Computed values

## thermal ALD of Ru on Ru(0001) using RuOF4 and SiH(CH3)3, doses: 10 Pa for 2 s then 100 Pa for 10 s, with 5 s purges
a mean-field microkinetic model on r2SCAN+rVV10//rev-vdW-DF2 (worse than guessing on published processes) results
remark: this model missed its lab check; some by-products' volatility is assumed; no growth of Ru, with solid SiO2 favoured; that may be false, as this functional puts deposition too far uphill
net growth per cycle (GPC) of Ru at 300 °C: 0.00 atoms/nm²
net growth per cycle (GPC) of Ru at 400 °C: 0.00 atoms/nm²

## RuH2(PF3)4–purge–SiH4–purge–H2–purge sequence for thermal atomic layer deposition of RuSi on RuSi(110) (CsCl prototype, Ru/Si surface termination), doses: 10 Pa for 2 s then 100 Pa for 10 s then 100 Pa for 10 s, with 5 s purges
a mean-field microkinetic model on optB88-vdW//rev-vdW-DF2 (worse than guessing on published processes) results
remark: this model missed its lab check; growth from the precursor alone may be false; self-limited growth, off the film's composition; growth that counts as self-limited may still rise with the dose
net growth per cycle (GPC) of Ru at 300 °C: 10 atoms/nm²
net growth per cycle (GPC) of Si at 300 °C: 16 atoms/nm²
net growth per cycle (GPC) of Ru at 400 °C: 13 atoms/nm²
net growth per cycle (GPC) of Si at 400 °C: 20 atoms/nm²